[harmonic transition-state theory on optB88-vdW//rev-vdW-DF2] the reaction CH3NC* + O* → CH2NC* + OH* on Mo(110) (remark: the same calculation in rev-vdW-DF2 missed its lab check on barriers): log10 of the forward rate coefficient in s⁻¹ per surface site at 200 °C, for unit coverages of the reactants = -5.2, log10 of the forward rate coefficient in s⁻¹ per surface site at 300 °C, for unit coverages of the reactants = -2.1, log10 of the forward rate coefficient in s⁻¹ per surface site at 400 °C, for unit coverages of the reactants = 0.1, log₁₀(k_−1/s⁻¹), reverse step, per site with θ = 1 for each reacting adsorbate, T = 300 °C = 8.5
[harmonic transition-state theory on RPBE//rev-vdW-DF2] the reaction CH3OH* → CH3O* + H* on Ru(0001): log10 kf(200 °C) in s⁻¹ = 6.0, log10 kf(300 °C) in s⁻¹ = 7.2, log10 kf(400 °C) in s⁻¹ = 8.0, log₁₀(k_−1/s⁻¹), reverse step, per site with θ = 1 for each reacting adsorbate, T = 300 °C = 2.9, log₁₀ of the surface reaction probability per collision from the gas phase at 300 °C = -8.3
[harmonic transition-state theory on rev-vdW-DF2] bond-breaking step C2H2* → CHC* + hydrogen adatom on rhodium (111) with a preadsorbed CH3C density of 4.0 nm⁻², lateral cell area: 1.01 nm² (remark: this method missed its lab check on clean surfaces' barriers): log10 kf(200 °C) in s⁻¹ = 4.8, log10 kf(300 °C) in s⁻¹ = 6.4, log10 kf(400 °C) in s⁻¹ = 7.5, log₁₀(k_−1/s⁻¹), reverse step, per site with θ = 1 for each reacting adsorbate, T = 300 °C = 7.2
[harmonic transition-state theory on RPBE//rev-vdW-DF2] HCOOH* → COOH* + H* on Ir(111) already carrying 11.6 × 10¹⁴ F adatoms/cm², lateral cell area: 1.03 nm²: log10 kf(200 °C) in s⁻¹ = 2.8, log10 kf(300 °C) in s⁻¹ = 4.5, log10 kf(400 °C) in s⁻¹ = 5.7, log₁₀(k_−1/s⁻¹), reverse step, per site with θ = 1 for each reacting adsorbate, T = 300 °C = 4.1
[harmonic transition-state theory on optB88-vdW//rev-vdW-DF2] reaction SiH3SiH2SiH2* → SiH2SiH2* + SiH3* on Si/Ti-terminated C54-TiSi2(131) (axes a < b < c) (remark: the same calculation in rev-vdW-DF2 missed its lab check on barriers; a bond is so stretched that an adsorbate may be little more than its pieces; the path may not begin at the reactant's pose): log10 kf(200 °C) in s⁻¹ = 7.9, log10 kf(300 °C) in s⁻¹ = 8.8, log10 kf(400 °C) in s⁻¹ = 9.4